Calculated properties

* HfSnSi2O8 [I-4m2], Bi substituting for Sn, 1 in 4: DFT-PBE substitution energy 2.06 eV
* GaNaK$_{2}$As$_{2}$ [C2/c], Pb-on-Ga substitution, substitution level 1/4: DFT-PBEsol substitution energy 1.20 eV
* ZrHfSe$_{3}$S$_{3}$ [Pm], O-on-S substitution (site 3 of 3), substitution level 1/12: MACE-MPA-0+D3(BJ) (machine-learned potential) substitution energy -1.77 eV
* AlGaNAs [P3m1], Cd-on-Al substitution, at a (0001) biaxial strain of -1% (ordered structure's axes), site fraction 1/9: DFT-PBEsol (remark: doubtful) substitution energy 1.92 eV
* GaInP$_{2}$ [P3m1], Mg-on-In substitution (site 1 of 2), substitution level 1/8: DFT-PBEsol (remark: doubtful) substitution energy 0.10 eV
* WNbS$_{2}$Se$_{2}$ [P$\bar{6}$m2], Sb-on-Se substitution, substitution level 1/8: PBE+D3(BJ) substitution energy 1.96 eV
* layered hexagonal scandium nitride, Sb-on-N substitution, substitution level 1/16: r2SCAN+D3(BJ) substitution energy 8.01 eV
* TaZrHf$_{2}$Se$_{8}$ [P2/m], Sn-on-Hf substitution (site 2 of 2), substitution level 1/4: PBE+D3(BJ) substitution energy 3.52 eV